formula, system, theory, remark, Zn 2p core-level shift (CLS) from the mean Zn binding energy in the pristine film [eV]
amorphous InGaZnO4, "Zn atom (neighbours O at 1.96, 1.97, 1.97 and 2.38 Å; nearest metal In at 3.04 Å; 2.77 Å from the defect) at an O vacancy (charge +2; the missing O was bonded to 1 Ga and 2 Zn; nearest metals Zn at 2.2 Å, Ga at 2.5 Å, Zn at 2.8 Å, Ga at 3.1 Å and Ga at 3.5 Å)", r2SCAN ΔSCF, "not checked against measurements; a learned potential made the glass; without the cell's charged background, about 0.2 eV higher per unit of positive charge", 0.56
amorphous indium-zinc oxide (1:1 In:Zn), "Zn atom (neighbours O at 1.94, 1.97 and 2.11 Å; H at 1.77 and 1.79 Å; nearest metal In at 2.87 Å; 1.77 Å from the defect) at an O vacancy holding two H (charge 0; as two H on metals; the missing O was bonded to 3 In and 1 Zn; nearest metals Zn at 1.9 Å, In at 2.1 Å, In at 2.2 Å, In at 2.7 Å and Zn at 3.2 Å)", HSE06 ΔSCF on r2SCAN geometries, not checked against measurements; a learned potential made the glass, 0.01
amorphous In-Ga-Zn oxide (In:Ga:Zn = 3:1:1), "Zn atom (neighbours O at 1.88, 1.90, 2.05 and 2.07 Å; nearest metal Zn at 2.76 Å), defect-free, quenched sample 2", LAK ΔSCF on r2SCAN geometries, not checked against measurements; a learned potential made the glass, -0.15
"amorphous mixed oxide of indium, gallium and zinc in the atomic proportions 2:1:2", "Zn atom (neighbours O at 1.94, 2.04, 2.07, 2.11 and 2.24 Å; nearest metal Zn at 2.78 Å), non-defective cell, melt-quench realization 3", r2SCAN ΔSCF, not checked against measurements; a learned potential made the glass, -0.09
"amorphous mixed oxide of indium, gallium and zinc in the atomic proportions 2:1:1", "Zn atom (neighbours O at 1.90, 1.91 and 2.02 Å; H at 1.70 Å; nearest metal In at 2.97 Å; 1.7 Å from the defect) at an O vacancy holding one H (charge +1; as H on metal; the missing O was bonded to 3 In and 1 Zn; nearest metals Zn at 1.9 Å, In at 2.2 Å, In at 2.4 Å, In at 2.6 Å and In at 3.5 Å)", LAK ΔSCF on r2SCAN geometries, "not checked against measurements; a learned potential made the glass; without the cell's charged background, about 0.2 eV higher per unit of positive charge", 0.36
"amorphous mixed oxide of indium, gallium and zinc in the atomic proportions 1:3:6", "Zn atom (with a share of the trapped electrons; neighbours O at 2.02, 2.05 and 2.12 Å; nearest metal Ga at 2.34 Å; 1.62 Å from the defect) at an O vacancy (charge 0; the missing O was bonded to 1 Ga and 2 Zn; nearest metals Ga at 1.5 Å, Zn at 1.6 Å, Zn at 2.6 Å, Ga at 2.9 Å and Zn at 3.7 Å)", LAK ΔSCF on r2SCAN geometries, not checked against measurements; a learned potential made the glass; includes a lasting rearrangement of the glass, 0.02
amorphous In-Ga-Zn oxide (In:Ga:Zn = 5:1:6), "Zn atom (neighbours O at 1.92, 2.00, 2.01 and 2.02 Å; nearest metal Zn at 2.86 Å; 3.33 Å from the defect) at an O vacancy (charge +2; the missing O was bonded to 1 In, 1 Ga and 1 Zn; nearest metals Zn at 2.4 Å, Ga at 2.7 Å, In at 2.8 Å, Zn at 3.2 Å and Zn at 3.3 Å)", r2SCAN ΔSCF, "not checked against measurements; a learned potential made the glass; without the cell's charged background, about 0.2 eV higher per unit of positive charge", -0.32
amorphous gallium-zinc oxide (1:5 Ga:Zn), "Zn atom (neighbours O at 1.90, 1.96, 2.01 and 2.10 Å; nearest metal Ga at 2.95 Å; 2.63 Å from the defect) at interstitial H (charge +1; as a hydroxyl; nearest metals Zn at 2.4 Å, Zn at 2.6 Å, Zn at 2.6 Å, Zn at 3.0 Å and Ga at 3.0 Å)", LAK ΔSCF on r2SCAN geometries, "not checked against measurements; a learned potential made the glass; without the cell's charged background, about 0.2 eV higher per unit of positive charge", 0.10